Simulation summary

Compound & Symmetry & Functional & Remark & Result \\
\hline
Cd$_{2}$Zn$_{2}$Se$_{3}$Te & P3m1, no. 156 & PET-MAD-S 1.6 (machine-learned potential) & - & volume 27.2 Å³ per atom \\
Ta3Cu5 & Cmmm & LDA & - & density of states within about 0.2 eV of the Fermi level 0.789 states/eV per atom \\
Mn$_{2}$Fe$_{3}$Co$_{2}$ & Cm, no. 8 & r²SCAN & doubtful & volume 12.2 Å³ per atom \\
ZrNi$_{2}$Si$_{3}$ & I4/mmm, no. 139 & MACE-MPA-0 (machine-learned potential) & - & volume 14.4 Å³ per atom \\